* atomic I adsorbed on Ru(0001) precovered with 1.3 dmpd per nm², 1.59 nm² cell, dmpd: 2,4-dimethylpentadienyl: rev-vdW-DF2 (remark: this method missed its lab check on clean surfaces) surface binding energy of the adsorbate, E_b (negative if bound) -3.64 eV
* CH3OH adsorbed on (CH3)3CN-precovered Mo(321) with 3.0 (CH3)3CN per nm², supercell area of 1.67 nm²: RPBE//rev-vdW-DF2 (remark: the same calculation in rev-vdW-DF2 missed its lab check on clean surfaces; the layer has a lower arrangement that the search missed; the search may have missed a lower arrangement of the layer) surface binding energy of the adsorbate, E_b (negative if bound) 0.01 eV
* EtSH adsorbed on fluorinated bixbyite Y2O3(111), with 9.3 F per nm², coverage 0.52 per nm², intact: ωB97M-V//r²SCAN+rVV10 (remark: not checked against measurements; one of several forms of this termination) adsorption energy, negative when adsorption is favourable -0.72 eV
* AlH(CH3)2 adsorbed on RuAl(110) exposing both Al and Ru atoms: RPBE//rev-vdW-DF2 (remark: the same calculation in rev-vdW-DF2 missed its lab check; some starts fell apart, so it may be short-lived) surface binding energy of the adsorbate, E_b (negative if bound) -1.97 eV, formation energy w.r.t. Al(s) + CH4(g) + H2(g) -0.16 eV
* AlCl(ads) on (Al,Co)-terminated CoAl(110) with P preadsorbed at 5.5 nm⁻², supercell area of 0.91 nm²: RPBE//rev-vdW-DF2 (remark: the same calculation in rev-vdW-DF2 missed its lab check on clean surfaces) surface binding energy of the adsorbate, E_b (negative if bound) -2.41 eV, shift in adsorption energy vs. the clean surface (positive if weaker) 0.22 eV
* SiH2I2 adsorbed on the O-precovered (12.9 nm⁻²), Si-terminated (112) surface of tetragonal WSi2, supercell area of 1.24 nm²: rev-vdW-DF2 (remark: this method missed its lab check on clean surfaces; the surface itself rearranges; it may split as it lands; may include a further rebuilding of the surface) surface binding energy of the adsorbate, E_b (negative if bound) -0.80 eV
* SiCl4 adsorbed on Si-terminated PtSi(011) (axes b < a < c) with 5.7 Cl per nm² adsorbed beforehand, supercell area of 1.58 nm²: rev-vdW-DF2 (remark: this method missed its lab check on clean surfaces; the surface itself rearranges) surface binding energy of the adsorbate, E_b (negative if bound) -0.28 eV, shift in adsorption energy vs. the clean surface (positive if weaker) 0.11 eV
* PF3 adsorbed on the Al(CH3)-precovered (4.0 nm⁻²), Al/Rh-terminated RhAl(110) surface, supercell area of 1.01 nm²: r²SCAN+rVV10//rev-vdW-DF2 (remark: the same calculation in rev-vdW-DF2 missed its lab check on clean surfaces) surface binding energy of the adsorbate, E_b (negative if bound) -2.19 eV, shift in adsorption energy vs. the clean surface (positive if weaker) -0.05 eV
* CoCp(CO)2 adsorbed on Si-terminated CoSi2(111) precovered with 2.7 N(CH3)2 per nm², supercell area of 1.49 nm²: r²SCAN+rVV10//rev-vdW-DF2 (remark: the same calculation in rev-vdW-DF2 missed its lab check on clean surfaces) surface binding energy of the adsorbate, E_b (negative if bound) -1.46 eV, shift in adsorption energy vs. the clean surface (positive if weaker) 0.16 eV
* Rh(C2H4)2(acetylacetonate) adsorbed on the Rh(111) surface pre-covered by 7.6 O atoms per nm², 1.57 nm² cell, acac: acetylacetonate: RPBE//rev-vdW-DF2 (remark: the same calculation in rev-vdW-DF2 missed its lab check on clean surfaces; the layer has a lower arrangement that the search missed) surface binding energy of the adsorbate, E_b (negative if bound) 0.47 eV
* Ta(NMe2)5 adsorbed on GaN(0001), with OH on three in four of the top Ga atoms and H2O on the rest, coverage 0.95 per nm², intact: RPBE-D3//r²SCAN+rVV10 (remark: not checked against measurements; the slab has an unscreened polarization field; the surface is metastable, as it has a lower form) adsorption energy, negative when adsorption is favourable -0.73 eV
* Ru(EtCp)2 adsorbed on fluorinated bixbyite In2O3(111), with 3.4 bridging F per nm², intact molecule, surface coverage 0.56 nm^-2: ωB97M-V//r²SCAN+rVV10 (remark: not checked against measurements) adsorption energy, negative when adsorption is favourable -1.41 eV
* ClF3/a-HfO2 (6.7 F nm⁻²), intact molecule, surface coverage 0.84 nm^-2: ωB97M-V//r²SCAN+rVV10 (remark: not checked against measurements; partly dissociated, with a bond stretched by over 18%; one small patch, and a learned potential made the glass; the surface is metastable, as it has a lower form; at best metastable, as a reacted form is lower in r2SCAN+rVV10) adsorption energy, negative when adsorption is favourable -0.85 eV
* N2 on fluorinated anatase TiO2(101), 5.2 terminal + 5.2 bridging F per nm², intact molecule, surface coverage 0.86 nm^-2: HSE06-D3//r²SCAN+rVV10 (remark: not checked against measurements) adsorption energy, negative when adsorption is favourable -0.15 eV
* atomic Br on tetragonal-phase MoSi2(112), Si termination, precovered by 6.5 Br per nm², supercell area of 1.24 nm²: RPBE//rev-vdW-DF2 (remark: the same calculation in rev-vdW-DF2 missed its lab check on clean surfaces; the surface itself rearranges; the layer has a lower arrangement that the search missed) surface binding energy of the adsorbate, E_b (negative if bound) -1.87 eV, shift in adsorption energy vs. the clean surface (positive if weaker) 1.02 eV